Simulation summary

When CrInFBrCl [Pmm2] (2/2 superlattice) is calculated with PBEsol+DMFT, the highest long-lived on-site d-electron moment in the paramagnetic (PM) phase is 3.919 Bohr magnetons and the largest equal-time local magnetic moment of any d shell is 3.954 Bohr magnetons.

We ran PBEsol+DMFT on YCoBi2 [P4/nmm] and found that its highest long-lived on-site d-electron moment in the paramagnetic (PM) phase is 0.715 Bohr magnetons, its largest equal-time local magnetic moment of any d shell is 1.523 Bohr magnetons and its quasiparticle mass enhancement is 2.296.

We ran PBEsol+DMFT on PtPdFe3 [I4mm] and found that its highest long-lived on-site d-electron moment in the paramagnetic (PM) phase is 2.448 Bohr magnetons and its largest equal-time local magnetic moment of any d shell is 2.717 Bohr magnetons.

We ran PBEsol+DMFT on intermetallic RhPtAg [P2/m] (1/1 superlattice) and found that its highest long-lived on-site d-electron moment in the paramagnetic (PM) phase is 0.271 Bohr magnetons, its largest equal-time local magnetic moment of any d shell is 1.300 Bohr magnetons and its quasiparticle mass enhancement is 1.200.

When intermetallic MnMoIr$_{6}$ [P$\bar{6}$m2] (1/1 superlattice) is calculated with PBEsol+DMFT, the highest long-lived on-site d-electron moment in the paramagnetic (PM) phase is 2.486 Bohr magnetons and the largest equal-time local magnetic moment of any d shell is 3.050 Bohr magnetons.

We ran PBEsol+DMFT on intermetallic Zr$_{2}$Sc$_{2}$Co$_{3}$Ga [P4/mmm] (4/4 superlattice) and found that its highest long-lived on-site d-electron moment in the paramagnetic (PM) phase is 0.555 Bohr magnetons, its largest equal-time local magnetic moment of any d shell is 1.502 Bohr magnetons and its quasiparticle mass enhancement is 1.595.

When intermetallic LiPdAu [Imma] (1/1 superlattice) is calculated with PBEsol+DMFT, the highest long-lived on-site d-electron moment in the paramagnetic (PM) phase is 0.019 Bohr magnetons, the largest equal-time local magnetic moment of any d shell is 0.567 Bohr magnetons and the quasiparticle mass enhancement is 1.020.

We ran PBEsol+DMFT on TaNiPt [Amm2] (1 + 1 superlattice) and found that its highest long-lived on-site d-electron moment in the paramagnetic (PM) phase is 0.061 Bohr magnetons, its largest equal-time local magnetic moment of any d shell is 1.038 Bohr magnetons and its quasiparticle mass enhancement is 1.123.

We ran PBEsol+DMFT on intermetallic Cr$_{2}$Ru$_{3}$Rh$_{3}$Zn$_{4}$ [Pmmm] (1/1 superlattice) and found that its highest long-lived on-site d-electron moment in the paramagnetic (PM) phase is 0.923 Bohr magnetons, its largest equal-time local magnetic moment of any d shell is 2.240 Bohr magnetons and its quasiparticle mass enhancement is 1.538.

When intermetallic CrFeIrPt [Pmm2] (1/1 superlattice) is calculated with PBEsol+DMFT (remark: not the ground state), the highest long-lived on-site d-electron moment in the paramagnetic (PM) phase is 2.786 Bohr magnetons and the largest equal-time local magnetic moment of any d shell is 3.243 Bohr magnetons.

When FeScSiSe [C2/m] (2/2 superlattice) is calculated with PBEsol+DMFT, the highest long-lived on-site d-electron moment in the paramagnetic (PM) phase is 2.752 Bohr magnetons and the largest equal-time local magnetic moment of any d shell is 2.861 Bohr magnetons.

We ran PBEsol+DMFT on the lanthanum iron palladium antimonide LaFePdSb$_{2}$ [P4/nmm] and found that its highest long-lived on-site d-electron moment in the paramagnetic (PM) phase is 0.793 Bohr magnetons, its largest equal-time local magnetic moment of any d shell is 1.845 Bohr magnetons and its quasiparticle mass enhancement is 1.575.

We ran PBEsol+DMFT on delafossite copper(I) aluminate [R$\bar{3}$m] and found that its highest long-lived on-site d-electron moment in the paramagnetic (PM) phase is 0.004 Bohr magnetons and its largest equal-time local magnetic moment of any d shell is 0.364 Bohr magnetons.

We ran PBEsol+DMFT on RhAl4 [I4/m] and found that its highest long-lived on-site d-electron moment in the paramagnetic (PM) phase is 0.052 Bohr magnetons, its largest equal-time local magnetic moment of any d shell is 1.154 Bohr magnetons and its quasiparticle mass enhancement is 1.032.

When intermetallic ScTiRuCo [P4mm] is calculated with PBEsol+DMFT, the highest long-lived on-site d-electron moment in the paramagnetic (PM) phase is 0.244 Bohr magnetons, the largest equal-time local magnetic moment of any d shell is 1.575 Bohr magnetons and the quasiparticle mass enhancement is 1.390.

We ran PBEsol+DMFT on intermetallic MnCo$_{3}$Al$_{2}$Ga$_{2}$ [P4mm] (2/2 superlattice) and found that its highest long-lived on-site d-electron moment in the paramagnetic (PM) phase is 2.204 Bohr magnetons and its largest equal-time local magnetic moment of any d shell is 2.737 Bohr magnetons.